First-principles data

Formula  Case  Theory  Closest Mo-W approach [Å]  Bader-analysis charge state of the molybdenum solute (negative = electrons gained) [e]  Expansion normal to the boundary relative to the clean boundary [Å]
Mo at the Σ = 5 (310)[001] symmetric tilt grain boundary in bcc W  solute in place of W, solute density per area 3.15 nm⁻²  r²SCAN  2.55  0.15  -0.01